Calculated properties

Calculations on interstitial W in 4H-SiC (P63mc) (net spin 1 μB at charge +3 and 0 μB at charge +2) with DD-r2SCAN (remark: such values missed their lab check) yield an emission width at 0 K (electron capture at charge +3) of 0.34 eV. Calculations on Se(O) in m-HfO2 (at the O site with 3 Hf neighbors (average distance 2.08 Å), spin moment 0 μB in the +4 charge state and 1 μB in the +3 charge state, with the +4 charge state in a metastable structure) with DD-r2SCAN (remark: it has rearranged away from the named sites; one charge is never the lowest (negative U); such values missed their lab check) yield an emission width at 0 K (electron capture at charge +4) of 0.55 eV. Calculations on Mo(Si) in Si (net magnetization 2 μB (q = 0), 1 μB (q = -1)) with HISS (remark: one charge would lose its carrier to a band; such values missed their lab check) yield an emission width at 0 K (hole capture at charge -1) of 0.12 eV. Calculations on Re on Si's site in β-Si3N4 (P63/m) (net spin 1 μB at charge -4 and 2 μB at charge -5, in a metastable form at charge -5) with r2SCAN (remark: one charge is never the lowest (negative U); an unsure charge correction; one charge would lose its carrier to a band; such values missed their lab check) yield an emission width at 0 K (hole capture at charge -5) of 0.46 eV.